Simulation summary

Calculations on CGaV3 (Cmcm) with r2SCAN+SOC (remark: doubtful: it includes the strain energy of another functional's geometry) yield an E_f of -0.5 eV/atom. With hybrid DFT (HSE06), we obtain for the V_Al^× defect (next to 8 Al and 4 Ti) in AgAl2Ti (P4mm) (32 atoms per supercell) a DOS near EF (about ±0.4 eV) of 0.471 states/eV per atom. With LDA+SOC, we obtain for the (11-20) NiO6RuSr surface (P312) (5.0 Å thin film) an IP of 6.3 eV. Calculations on KY2MnO5 (Immm) with DFT (PBEsol) yield a magnetization M of 0.4 μB per atom. With DFT (PBEsol), we obtain for the V_As^× defect (site 3 of 3) in As3GaIn4P2 (P1) (30 atoms per supercell) a computed highest occupied to lowest unoccupied eigenvalue gap of 0.000 eV. Calculations on the (0001) Mo4V surface (R-3m) (17.9 Å thin film) with mBEEF (remark: doubtful: it includes the strain energy of another functional's geometry) yield an E_surf of 3.2 J/m^2. With GW (G0W0@HSE06), we obtain for Cu2AlGaBr8 (C2) a computed bandgap energy of 4.4 eV. With DFT (PBEsol), we obtain for MgNi2Zr (P4/mmm) a DOS near EF (about ±0.4 eV) of 0.741 states/eV per atom. With hybrid DFT (HSE06), we obtain for a slab model of the (100) surface of CaY2Zn2 (roughly 12 angstroms thick, using the ordered phase's crystallographic axes) a computed bandgap energy of 0.0 eV. With MACE-MPA-0 (machine-learned potential), we obtain for the Cl_O defect (next to 4 Sr) in O7Ru2Sr2 (I41/amd) (sublattice concentration 1/28) a substitution energy of 1.6 eV. Calculations on Cd2N2Sr (P-3m1) with DFT (PBEsol) yield a mean atomic volume of 16 Å3/atom. Calculations on the (001) Ni7Zr2 surface (C2/m) (6.0 Å thin film) with DFT (PBEsol) yield an E_surf of 2.5 J/m^2. With r2SCAN+D3(BJ)-ATM, we obtain for In3Al4P2As5 (Cm) an E_f of -0.5 eV/atom. With DFT-LDA, we obtain for the Pb_Al defect in AlAuTi (F-43m) (sublattice concentration 1/8) (remark: doubtful: it includes the strain energy of another functional's geometry) a substitution energy of 1.4 eV. Calculations on Fe3Ga2Ru (P1) with PET-OMat-S (machine-learned potential) yield a bulk elastic modulus of 129 GPa. With PBEsol+SOC, we obtain for the (001) rock-salt NpS surface (13.5 Å thin film) an E_surf of 1.2 J/m^2. Calculations on a freestanding sheet of CI2Y2 (R-3m) (1L nanosheet) with vdW-DF2 yield an electron band mass of 0.34 m0. Calculations on the N_i^× defect in AsNiSb (Pmn21) (24 atoms per supercell) with DFT (r2SCAN) yield a DOS near EF (about ±0.4 eV) of 0.382 states/eV per atom. With r2SCAN+SOC, we obtain for the (110) Pt4Ta surface (I4/m) (13.3 Å thin film) a DOS near EF (about ±0.2 eV) of 0.869 states/eV per atom. With DFT (PBEsol), we obtain for the Ag_Pt defect in Ni9Pd2Pt (P4/mmm) (sublattice concentration 1/4) a substitution energy of 1.1 eV. Calculations on the (100) IrNi5 surface (C2/m) (15.0 Å thin film) with DFT (PBEsol) yield a workfunction of 4.8 eV. With hybrid DFT (HSE06), we obtain for the (001) Ge2Hf2NbTa surface (Immm) (22.0 Å thin film) a workfunction of 3.1 eV. Calculations on the (10-10) Al3AsSb2 surface (P63mc) (11.0 Å thin film) with MGGAC yield an IP of 5.5 eV. With hybrid DFT (HSE06), we obtain for the N_C defect (site 2 of 3) in C5GeSi5Sn (P3) (sublattice concentration 1/30) (remark: doubtful: it includes the strain energy of another functional's geometry) a substitution energy of 0.8 eV. Calculations on the S_i^× defect in Cd4SSe4Zn (R3m) (30 atoms per supercell) with hybrid DFT (HSE06) yield a computed largest spacing between adjacent energy levels near the Fermi level of 1.418 eV and a computed highest occupied to lowest unoccupied eigenvalue gap of 1.418 eV. With vdW-DF2, we obtain for the V_Te^× defect (site 1 of 2) in Hf5S6Se2Te2 (Cm) (30-atom cell, μi = μi(pure element)) (remark: doubtful: it includes the strain energy of another functional's geometry) a ΔEf of 2.2 eV. Calculations on AlTaW2 (Immm) with hybrid DFT (HSE06) (remark: doubtful: it relaxed to a cell whose proportions differ from the given one's by over 8%) yield a DOS near EF (about ±0.4 eV) of 0.470 states/eV per atom. Calculations on Co2Sn3 (P63/mmc) with DFT (r2SCAN) yield a DOS near EF (about ±0.2 eV) of 0.673 states/eV per atom. With DFT (r2SCAN), we obtain for the V_La^× defect in LaRhSi2 (P21/m) (32 atoms per supercell) a DOS near EF (about ±0.4 eV) of 0.455 states/eV per atom. Calculations on the (001) Ge2Rh4Y surface (P42/mnm) (3.8 Å thin film) with DFT (r2SCAN) yield an E_surf of 1.8 J/m^2. With GAM, we obtain for AlAs2In3NP (Pmm2) an E_f of 0.1 eV/atom. Calculations on Br2Li4O (I4/mmm) with DFT (PBEsol) yield a mean atomic volume of 15 Å3/atom.